Computed values

Formula & Space group & System & measured & Method & Remark & Surface energy [J/m2] \\
\hline
tetragonal MgSc2Ir(110) slab & P4/mmm & film thickness 4.4 Å & - & TM & doubtful: it includes the strain energy of another functional's geometry & 1.4 \\
orthorhombic HfNb2P(010) slab & Cmcm & film thickness 14.7 Å & - & DFT (r2SCAN) & - & 2.4 \\
monoclinic PdAu3Sn6(001) slab & P2_1/c & film thickness 4.8 Å & - & MACE-MPA-0 (machine-learned potential) & - & 0.4 \\
orthorhombic MgZrNi2(010) slab & Amm2 & film thickness 6.7 Å & - & r2SCAN+rVV10 & - & 1.9 \\
monoclinic PbCd3S4(010) slab & Cm & film thickness 4.2 Å & - & hybrid DFT (HSE06) & - & 0.2 \\
tetragonal TiAl(001) slab & I4_1/amd & film thickness 13.1 Å & - & DFT (r2SCAN) & - & 1.8 \\
orthorhombic LaZrCu(001) slab & Cmcm & film thickness 4.9 Å & - & SOGGA & doubtful: it includes the strain energy of another functional's geometry & 1.3 \\
tetragonal NdRu2Ge2(100) slab & I4/mmm & film thickness 8.4 Å & - & r2SCAN+rVV10 & doubtful: it includes the strain energy of another functional's geometry & 2.2 \\
cubic Cr(001) slab & Pm-3n & film thickness 10.7 Å & Cr (bcc, Im-3m): mean surface energy = 2.2 J/m² & DFT-PBEsol & - & 3.8 \\
W5Mo & C2/m & (100) surface, 4.7 Å film & - & DFT (r2SCAN) & - & 4.5 \\
tetragonal Au6AgIn2(100) slab & P4_2/mnm & film thickness 17.8 Å & - & PET-OMAD-S (machine-learned potential) & - & 1.0 \\
tetragonal TiTaMo2(110) slab & P4mm & film thickness 11.1 Å & - & mBEEF & doubtful: it includes the strain energy of another functional's geometry & 2.5 \\
rhombohedral ordered Hg0.6Zn0.4Te(11-20) slab & R3m & film thickness 9.0 Å & - & DFT (LDA) & doubtful: it includes the strain energy of another functional's geometry & 0.3 \\
tetragonal TaSn2(101) slab & I4/mcm & film thickness 6.5 Å & - & DFT (r2SCAN) & doubtful: the cells may differ in a second way, such as a distortion that only some of them made, so their differences needn't come from the stated change & 1.1 \\
tetragonal MoNi2(001) slab & I4/mmm & film thickness 5.4 Å & - & r2SCAN+rVV10 & doubtful: it includes the strain energy of another functional's geometry & 2.7 \\
orthorhombic Pt2PdB(110) slab & Cmcm & film thickness 9.7 Å & - & DFT (r2SCAN) & - & 1.7 \\
tetragonal CaRhBi2(101) slab & P4/nmm & film thickness 8.2 Å & - & DFT-PBEsol & - & 0.6 \\
face-centered cubic Ni(110) slab & - & film thickness 6.1 Å & Ni (Fm-3m): mean surface energy = 1.94 J/m² (at melting point, in vacuum, zero creep) & MACE-MPA-0 (machine-learned potential) & - & 3.0 \\
Co2PdNi4 & R-3m & (11-20) surface, 6.3 Å film & - & MACE-MPA-0 (machine-learned potential) & - & 2.3 \\
hcp Ca(0001) slab & - & film thickness 19.2 Å & - & PET-OMAD-S (machine-learned potential) & - & 0.4 \\
tetragonal U2O2Te(101) slab & I4/mmm & film thickness 3.7 Å & - & PBEsol+SOC & - & 1.0 \\
cubic Ta3Ga2N(001) slab & P4_132 & film thickness 7.0 Å & - & DFT-PBEsol & - & 2.5 \\
orthorhombic Ca2MgPd2(100) slab & Immm & film thickness 10.8 Å & - & DFT-PBEsol & - & 1.0 \\
β-Ca3N2(10-10) slab & - & film thickness 7.1 Å & - & DFT (r2SCAN) & - & 0.9 \\